DFT results

PET-OMat-S+D3(BJ) (machine-learned potential) run on MgHg2ZnTe4 (P3m1) finished: V/N = 32.9 Å3/atom